First-principles data

Experiment gives InSe (phase not stated) a band gap of 1.26 eV. With HSEsol, we obtain for InSe (space group P-1, no. 2) a computed energy gap of 1.6 eV.
Measurements on GeSe (Pnma) find a formation enthalpy of -50.3 kJ/mol (298.15 K). With r2SCAN meta-GGA, we obtain for orthorhombic GeSe (remark: doubtful: it includes the strain energy of another functional's geometry) a formation energy from the elements of -0.2 eV per atom.
Calculations on In incorporated on the Sn sublattice (InSn) in TiSnS4 (space group P3m1, no. 156) (1 in every 4 substituted) with PBE+D3(BJ) (remark: doubtful: the moment doesn't fit the electron count, so bands are partly filled on this k-mesh) yield a total spin magnetic moment of the cell of 0.877 Bohr magnetons and a highest spin moment of any atom of 0.068 Bohr magnetons.
Calculations on a 2D slab of SnPt2S6 with DFT (PBEsol) yield an ionization energy of 6.1 eV.
With PW91, we obtain for a 2D slab of HfTe2 (space group P-3m1, no. 164) (number of layers: 2) an average DOS within approximately ±0.2 eV of the Fermi level of 0.281 states/eV per atom.
Calculations on the (010) surface plane of TiVO4 (space group Cmmm, no. 65) (6.5 Å thick film) with MACE-MPA-0 (machine-learned potential) yield a surface energy of 0.3 J m⁻².
With PBE+D3(BJ), we obtain for NbSSe (space group P6_3mc, no. 186) a lattice parameter a of 3.364 Å, a unit cell dimension c of 12.31 Å, a ρ of 5.613 g/cm^3, a mean distance to the closest neighbouring atom of 2.508 Å and a mean interlayer distance of 6.157 Å.
Calculations on ordered Sn0.5Si0.5O2 (space group C2, no. 5) with rigid-ion Morse (force field) yield a shear modulus (VRH average) of 16.87 GPa, a Hill-averaged Young's modulus of 45.18 GPa, a max. Γ phonon freq. (computed cell) of 974.8 cm⁻¹, a Poisson's ratio (Hill) of 0.339, a longitudinal sound velocity vl (polycrystalline) of 4.861 km s⁻¹ and a polycrystalline transverse sound velocity of 2.397 km s⁻¹.
Calculations on the (11-20) surface of MgCdTe2 (space group P3m1) (9.3 Å film) with PET-OMat-S (machine-learned potential) yield a surface energy of 0.2 J m⁻².
With DFT (PBEsol), we obtain for the (110) surface plane of B1 SrO (3.6 Å thick film) (remark: doubtful: it includes the strain energy of another functional's geometry) a surface energy of 1.0 J m⁻².
With DFT (PBE), we obtain for the (010) surface of In2GaSb3 (space group Imm2) (13.8 Å film) a CBM depth below vacuum of 4.2 eV.
With r2SCAN+D3(BJ), we obtain for Ge substituting for Ag in hcp Ag (space group P63/mmc) (1 in 36) (remark: doubtful: it includes the strain energy of another functional's geometry) a substitution energy E_sub of 0.3 eV.
With DFT (PBE), we obtain for a neutral missing N atom (VN) (site 7 of 8) in Al3B5N8 (space group Cm, no. 8) (32-atom supercell, referenced to the pure elements) (remark: doubtful: it includes the strain energy of another functional's geometry) a formation enthalpy of 5.9 eV.
With DFT (PBE), we obtain for C substituting for N (site 1 of 2) in orthorhombic MgSiN2 (space group Pna21) (1 in 16) a total spin magnetic moment of the cell of 1 Bohr magnetons and a highest spin moment of any atom of 0.675 Bohr magnetons.
Calculations on a neutral Se vacancy (site 2 of 2) in Cd3S2Se (space group Cm) (36-atom cell, from the pure elements) with DFT (PBEsol) yield a formation enthalpy of 2.5 eV.
With DFT (PBE), we obtain for a (001)-oriented film of AuCu5 (~13 Å slab cut parallel to {111} of the cubic parent structure, with Ni occupying the outermost Cu sites) a mean distance to the closest neighbouring atom of 2.555 Å, a vertical height h between the lowest and highest atoms of 10.65 Å and a substituent–host NN distance in the slab of 2.564 Å.